DFT results

Formula; Symmetry; Method; Energy offset ΔE to the next same-spin valence band [eV]
Na2Ni2NpS4; C2/m; r²SCAN; 0.02
KNa2NiO2; P21/c; r²SCAN; 0.00
CuMgO2; Cmme; r²SCAN; 0.60
PmBi2PuO8; C2/m; r²SCAN; 0.32
Ba2Fe2As2N; C2/m; r²SCAN; 0.00
BaLuCo4O7; Cc; r2SCAN+U; 0.00
Li4ScOsO6; C2; r²SCAN; 0.07
ErCu(TeO3)2Cl; P21/c; r²SCAN; 0.00
GdInTeSe; R3m; r2SCAN+rVV10; 1.28
K2RuCl4F2; C2/m; r²SCAN; 0.56
Ba3CoSb2O9; P-3m1; r2SCAN+U; 0.03
Ra2FeWO6; I4/mmm; r2SCAN+U; 1.12
CuMg2O3; C2/m; r²SCAN; 0.01
Li5AmO5; C2/m; r²SCAN; 0.09
RbLiWBr6; C2/c; r2SCAN+U+rVV10; 0.02
ZnRu2O6; P42/mnm; r²SCAN; 0.00